| Crystal | System | Functional | Remark | Result |
|---|---|---|---|---|
| ZnTe (F-43m) with P on 3.12% of the Te sites (5.6×10²⁰ cm⁻³) | periodic array of neutral dopants, at the undoped r2SCAN+rVV10 lattice, no spin-orbit coupling | r2SCAN | not checked against measurements | Fermi level depth below the valence band maximum (undoped host, rigid-band approximation, same hole concentration) 0.160 eV; DOS at the Fermi level in the rigid-band approximation (undoped host, same hole density) 5.3e+21 per eV per cm³ |
| WS2 (2H polytype, P63/mmc) containing 7.7×10²⁰ Sb atoms per cm³ on 2.08% of its S lattice sites | layered bulk, periodic dopants (q = 0), undoped r2SCAN+rVV10 cell, w/o SOC | r2SCAN on r2SCAN+rVV10 geometries | not checked against measurements | ε_v − ε_F for the undoped host with a jellium background at matched hole concentration 0.423 eV |
| InSb (space group F-43m) doped with 4.5×10²⁰ cm⁻³ Hg occupying 3.12% of the In sublattice | periodically repeated neutral impurity, at the pure host's r2SCAN+rVV10 lattice constants, SOC not included | LAK on r2SCAN geometries | not checked against measurements | ε_v − ε_F for the undoped host with a jellium background at matched hole concentration 0.198 eV |
| BAs:Ge (F-43m, [Ge] = 2.3×10²¹ cm⁻³, 6.25% of the As sublattice) | periodic dopants in the neutral charge state, lattice vectors of the r2SCAN-relaxed undoped host, spin-orbit effects omitted | r2SCAN | not checked against measurements; the Fermi level is uncertain | ε_v − ε_F 0.554 eV; ε_c − ε_F 1.829 eV |
| Cd-doped GaAlAs2 (P-4m2, 1.4×10²¹ cm⁻³, 12.5% of Ga sites substituted) | long-range-ordered alloy, regularly spaced neutral dopants, constrained to the pristine r2SCAN cell, no SO coupling | HSE06 on r2SCAN geometries | not checked against measurements | Fermi level depth below the valence band maximum (undoped host, rigid-band approximation, same hole concentration) 0.292 eV; DOS at the Fermi level in the rigid-band approximation (undoped host, same hole density) 7.4e+21 per eV per cm³ |
| InSb (space group F-43m) doped with 2.3×10²⁰ cm⁻³ Be occupying 1.56% of the In sublattice | periodically repeated neutral impurity, at the pure host's r2SCAN+rVV10 lattice constants, SOC not included | LAK on r2SCAN geometries | not checked against measurements | Fermi level depth below the valence band maximum (undoped host, rigid-band approximation, same hole concentration) 0.126 eV; DOS at the Fermi level in the rigid-band approximation (undoped host, same hole density) 2.8e+21 per eV per cm³ |
| GaP:Be (F-43m, [Be] = 1.5×10²¹ cm⁻³, 6.25% of the Ga sublattice) | periodic dopants in the neutral charge state, lattice vectors of the r2SCAN-relaxed undoped host, spin-orbit effects omitted | LAK on r2SCAN geometries | not checked against measurements | Fermi level depth below the valence band maximum (undoped host, rigid-band approximation, same hole concentration) 0.324 eV; DOS at the Fermi level in the rigid-band approximation (undoped host, same hole density) 7.6e+21 per eV per cm³ |
| BAs:Zn (F-43m, [Zn] = 1.1×10²¹ cm⁻³, 3.12% of the B sublattice) | periodic dopants in the neutral charge state, lattice vectors of the r2SCAN-relaxed undoped host, spin-orbit effects omitted | HSE06 on r2SCAN geometries | not checked against measurements | ε_v − ε_F 0.352 eV; ε_c − ε_F 1.973 eV |
| GaSb (F-43m) with Mg on 3.12% of the Ga sites (5.5×10²⁰ cm⁻³) | periodic array of neutral dopants, at the undoped r2SCAN+rVV10 lattice, no spin-orbit coupling | LAK on r2SCAN geometries | not checked against measurements | ε_v − ε_F for the undoped host with a jellium background at matched hole concentration 0.254 eV |
| GaAlAs2 (P-4m2) with Mg on 3.12% of the Al sites (3.4×10²⁰ cm⁻³) | ordered alloy, periodic array of neutral dopants, at the undoped r2SCAN lattice, no spin-orbit coupling | LAK on r2SCAN geometries | not checked against measurements | ε_v − ε_F 0.113 eV; ε_c − ε_F 1.891 eV |
| ZnSe (F-43m) with N on 6.25% of the Se sites (1.4×10²¹ cm⁻³) | periodic array of neutral dopants, at the undoped r2SCAN lattice, no spin-orbit coupling | TASK on r2SCAN geometries | not checked against measurements | Fermi level depth below the valence band maximum (undoped host, rigid-band approximation, same hole concentration) 0.228 eV; DOS at the Fermi level in the rigid-band approximation (undoped host, same hole density) 9.3e+21 per eV per cm³ |
| CdTe (space group F-43m) doped with 2.3×10²⁰ cm⁻³ P occupying 1.56% of the Te sublattice | periodically repeated neutral impurity, at the pure host's r2SCAN+rVV10 lattice constants, SOC not included | LAK on r2SCAN geometries | not checked against measurements | Fermi level depth below the valence band maximum (undoped host, rigid-band approximation, same hole concentration) 0.080 eV; DOS at the Fermi level in the rigid-band approximation (undoped host, same hole density) 4.3e+21 per eV per cm³ |
| WSe2 (2H polytype, P63/mmc) containing 6.7×10²⁰ P atoms per cm³ on 2.08% of its Se lattice sites | layered bulk, periodic dopants (q = 0), undoped r2SCAN+rVV10 cell, w/o SOC | HSE06 on r2SCAN+rVV10 geometries | not checked against measurements | Fermi level depth below the valence band maximum (undoped host, rigid-band approximation, same hole concentration) 0.295 eV; DOS at the Fermi level in the rigid-band approximation (undoped host, same hole density) 5.2e+21 per eV per cm³ |
| SiGe (space group F-43m) doped with 3.7×10²⁰ cm⁻³ V occupying 1.56% of the Ge sublattice | long-range-ordered alloy, regularly spaced neutral dopants, constrained to the pristine r2SCAN cell, no SO coupling | r2SCAN | not checked against measurements | Fermi level depth below the valence band maximum (undoped host, rigid-band approximation, same hole concentration) 0.190 eV; DOS at the Fermi level in the rigid-band approximation (undoped host, same hole density) 3e+21 per eV per cm³ |
| 2H-MoSe2 (P63/mmc) with P on 1% of the Se sites (3.2×10²⁰ cm⁻³) | bulk layered crystal, periodic array of neutral dopants, at the undoped r2SCAN+rVV10 lattice, no spin-orbit coupling | LAK on r2SCAN+rVV10 geometries | not checked against measurements | ε_v − ε_F 0.139 eV; ε_c − ε_F 1.152 eV |
| GaAs (space group F-43m) doped with 6.9×10²⁰ cm⁻³ Hg occupying 3.12% of the Ga sublattice | periodic dopants in the neutral charge state, lattice vectors of the r2SCAN-relaxed undoped host, spin-orbit effects omitted | HSE06 on r2SCAN geometries | not checked against measurements | ε_v − ε_F 0.211 eV; ε_c − ε_F 1.390 eV |